1. β-GaAgO2: r²SCAN stiffness matrix element C44 21.8 GPa, stiffness matrix element C55 15.7 GPa, stiffness matrix element C66 7.8 GPa
2. cesium silver hydride Cs2AgH3 (C2/c): r²SCAN stiffness matrix element C44 3.6 GPa, stiffness matrix element C55 5.3 GPa, stiffness matrix element C66 5.4 GPa, stiffness matrix element C15 -2.6 GPa, stiffness matrix element C25 0.8 GPa, stiffness matrix element C35 2.7 GPa
3. manganese indium zirconium selenide MnInZrSe3 (Cmcm): r²SCAN stiffness matrix element C44 7.6 GPa, stiffness matrix element C55 22.3 GPa, stiffness matrix element C66 20.3 GPa
4. platinum gold boride Pt3AuB (C2/m): r²SCAN stiffness matrix element C11 335 GPa, stiffness matrix element C12 207 GPa, stiffness matrix element C13 136 GPa, stiffness matrix element C22 313 GPa, stiffness matrix element C23 145 GPa, stiffness matrix element C33 343 GPa
5. chromium vanadium oxide CrVO3 (P1): r2SCAN+U stiffness matrix element C44 92.5 GPa, stiffness matrix element C55 102 GPa, stiffness matrix element C66 111 GPa, stiffness matrix element C14 6.5 GPa, stiffness matrix element C15 -5.5 GPa, stiffness matrix element C16 -2.2 GPa
6. intermetallic SrRh2Zn2 (I4/mmm): r²SCAN stiffness matrix element C11 126 GPa, stiffness matrix element C12 50.2 GPa, stiffness matrix element C13 87.5 GPa, stiffness matrix element C33 140 GPa, stiffness matrix element C44 25.1 GPa, stiffness matrix element C66 32.0 GPa
7. monoclinic Gd2O3 (C2/m): r²SCAN stiffness matrix element C11 185 GPa, stiffness matrix element C12 126 GPa, stiffness matrix element C13 83.9 GPa, stiffness matrix element C22 258 GPa, stiffness matrix element C23 96.8 GPa, stiffness matrix element C33 282 GPa
8. scandium vanadium nitride Sc5VN6 (C2/m): r²SCAN stiffness matrix element C46 -19.4 GPa
9. intermetallic Mg5Ag2Ga (Pbam): r²SCAN stiffness matrix element C44 40.5 GPa, stiffness matrix element C55 21.8 GPa, stiffness matrix element C66 9.8 GPa
10. copper vanadium oxide Cu5V2O10 (P2_1/c): r²SCAN stiffness matrix element C46 1.4 GPa
11. Y3V2N6 (I4/mmm): r²SCAN stiffness matrix element C11 302 GPa, stiffness matrix element C12 174 GPa, stiffness matrix element C13 99.1 GPa, stiffness matrix element C33 369 GPa, stiffness matrix element C44 85.5 GPa, stiffness matrix element C66 161 GPa
12. Bi2La4PTe (P2/m): r2SCAN+rVV10 stiffness matrix element C11 104 GPa, stiffness matrix element C12 32.2 GPa, stiffness matrix element C13 46.1 GPa, stiffness matrix element C22 105 GPa, stiffness matrix element C23 46.5 GPa, stiffness matrix element C33 90.8 GPa
13. zirconium niobium silicide ZrNbSi (Pnma): r²SCAN stiffness matrix element C11 264 GPa, stiffness matrix element C12 124 GPa, stiffness matrix element C13 85.3 GPa, stiffness matrix element C22 242 GPa, stiffness matrix element C23 97.8 GPa, stiffness matrix element C33 319 GPa
14. intermetallic Ba3MgSn3 (C2/m): r²SCAN stiffness matrix element C11 49.2 GPa, stiffness matrix element C12 23.4 GPa, stiffness matrix element C13 16.1 GPa, stiffness matrix element C22 60.1 GPa, stiffness matrix element C23 15.0 GPa, stiffness matrix element C33 67.7 GPa
15. Sn2Bi2Te2S3 (P-3m1): r2SCAN+rVV10 stiffness matrix element C11 85.6 GPa, stiffness matrix element C12 23.0 GPa, stiffness matrix element C13 22.8 GPa, stiffness matrix element C33 43.0 GPa, stiffness matrix element C44 20.2 GPa, stiffness matrix element C14 -9.5 GPa
16. barium cobalt carbide Ba3CoC4 (C2/m): r²SCAN stiffness matrix element C11 118 GPa, stiffness matrix element C12 14.3 GPa, stiffness matrix element C13 42.1 GPa, stiffness matrix element C22 70.9 GPa, stiffness matrix element C23 21.5 GPa, stiffness matrix element C33 66.5 GPa
17. CuThPO (P4/nmm): r²SCAN stiffness matrix element C11 286 GPa, stiffness matrix element C12 74.6 GPa, stiffness matrix element C13 101 GPa, stiffness matrix element C33 196 GPa, stiffness matrix element C44 85.8 GPa, stiffness matrix element C66 76.2 GPa
18. intermetallic Ti2PdCu (P4/mmm): r²SCAN stiffness matrix element C11 173 GPa, stiffness matrix element C12 122 GPa, stiffness matrix element C13 131 GPa, stiffness matrix element C33 215 GPa, stiffness matrix element C44 84.5 GPa, stiffness matrix element C66 75.5 GPa
19. Sn2Y6TeSe3 (C2/m): r2SCAN+rVV10 stiffness matrix element C11 158 GPa, stiffness matrix element C12 25.4 GPa, stiffness matrix element C13 24.5 GPa, stiffness matrix element C22 116 GPa, stiffness matrix element C23 62.6 GPa, stiffness matrix element C33 120 GPa
20. Se2S (C2): r2SCAN+rVV10 stiffness matrix element C44 16.5 GPa, stiffness matrix element C55 20.6 GPa, stiffness matrix element C66 5.1 GPa, stiffness matrix element C15 -9.9 GPa, stiffness matrix element C25 7.4 GPa, stiffness matrix element C35 0.4 GPa
21. Sr3Mn2HfO9 (P-3m1): r2SCAN+U stiffness matrix element C11 340 GPa, stiffness matrix element C12 102 GPa, stiffness matrix element C13 106 GPa, stiffness matrix element C33 318 GPa, stiffness matrix element C44 125 GPa, stiffness matrix element C14 -5.6 GPa
22. Sr3LaIn4 (P4/mmm): r²SCAN stiffness matrix element C11 47.9 GPa, stiffness matrix element C12 26.2 GPa, stiffness matrix element C13 29.6 GPa, stiffness matrix element C33 44.9 GPa, stiffness matrix element C44 32.6 GPa, stiffness matrix element C66 34.5 GPa
23. ZrSe2S (P2_1/m): r2SCAN+rVV10 stiffness matrix element C11 91.7 GPa, stiffness matrix element C12 24.2 GPa, stiffness matrix element C13 15.7 GPa, stiffness matrix element C22 138 GPa, stiffness matrix element C23 17.8 GPa, stiffness matrix element C33 47.8 GPa
24. Tl2TiI6O18 (R-3): r²SCAN stiffness matrix element C11 67.8 GPa, stiffness matrix element C12 21.4 GPa, stiffness matrix element C13 10.2 GPa, stiffness matrix element C33 53.4 GPa, stiffness matrix element C44 18.3 GPa, stiffness matrix element C14 -0.8 GPa